Computed values

According to HSE, the Crᵢ defect in 4H-SiC has a ZPL of the conduction-band-to-defect transition (initial charge state +2) of 1.99 eV, a relaxation energy for electron capture in charge state +2 of 0.35 eV, a mean phonon energy ħω for electron capture at q = +2 of 96 meV, a lower bound to the Huang-Rhys S factor for electron capture at a centre in charge state +2 of 3.6, a classical barrier for nonradiative electron capture in the +2 charge state of 1.94 eV and a PL peak position for radiative electron capture by the +2 charge state of 1.64 eV.

According to r²SCAN with HSE06 band edges, interstitial H in CuNbO3 in C2/m has a PL FWHM (300 K, hole capture, initial charge 0) of 0.40 eV.

At the r²SCAN with HSE06 band edges level, the Tl_Pb defect in NaPbB₅O₉ in P2₁/c (optimal growth conditions for forming the defect) shows a defect formation energy with EF halfway between the VBM and CBM of 0.15 eV.

According to r²SCAN+rVV10, Ba2PdIn in R3m has an out-of-plane distance between a layer's outermost nuclei of 4.14 Å, a layer strain upon isolation from the bulk of 0.6 %, a stacking period per layer in the parent crystal of 8.26 Å and a minimum interlayer atom–atom distance of 4.85 Å.

At the r²SCAN level, the V_Ni⁰ defect in LaNi₂Si in R3̄m (Ni-rich regime) shows a defect formation energy of 1.12 eV.

According to r²SCAN+rVV10, the (100) surface of Y4InS2 in Cmcm (ending in Y4InS2 over Y4InS2) has a surface energy σ of 1.36 J m-2.

According to r²SCAN+rVV10 with HSE06 band edges, interstitial H in BeCdSn2As4 in I-4 (in the growth that favours it most) has a defect formation energy with EF halfway between the VBM and CBM of 1.60 eV.

At the r²SCAN with HSE06 band edges level, the Al_Zr defect in SrZr(PO₄)₂ in P1̄ (remark: further charges may be stable) shows an E(-/0) - E_VBM of 1.87 eV and an E_CBM - E(-/0) of 4.23 eV.